Simulation summary

LC-ωPBE-D3(BJ)/SMD//B3LYP-D4 with no outer waters and a literature proton hydration energy gives the aqueous equilibrium [MoOF(OH)3]⁻ + H2O ⇌ [MoOF(OH)4]²⁻ + H⁺ (remark: the same calculation in ωB97M-V/SMD missed its lab check; the method's mean absolute error on like measurements is 4.1 log units) a pKa (25 °C) of 20.6. ωB97M-V/C-PCM//B3LYP-D4 with no outer waters and a literature proton hydration energy predicts that the aqueous acid–base equilibrium [Hf(C2H5NO2)(OH)4(H2O)] ⇌ [Hf(C2H4NO2)(OH)4]⁻ + H⁺ + H2O (ligand, in any protonation state: glycinate) (remark: the same calculation in ωB97M-V/SMD missed its lab check) has a pKa (25 °C) of 2.8. PBE0-D3(BJ)/SMD//B3LYP-D4 with 12 explicit outer waters gives the solution-phase equilibrium [PtCl(H2O)3]⁺ ⇄ [PtCl(OH)(H2O)2] + H⁺ (solvent: water) (remark: the same calculation in ωB97M-V/SMD missed its lab check; the method's mean absolute error on like measurements is 2.2 log units) a pKa (25 °C) of 5.4. ωB97M-V/SMD//B3LYP-D4 with 12 explicit outer waters plus a DLPNO-CCSD(T) correction found without them predicts that the acid–base equilibrium [Co(NH3)4(H2O)2]³⁺ ⇌ H⁺ + [Co(NH3)4(OH)(H2O)]²⁺ in aqueous medium (remark: the same calculation in ωB97M-V/SMD missed its lab check; the method's mean absolute error on like measurements is 1.9 log units) has a pKa (25 °C) of 4.0.